First-principles data

lithium titanium oxide Li4Ti3O8 in #22 / hybrid DFT (HSE06) / calculated smallest direct band-gap energy E_g,dir: 3.70 eV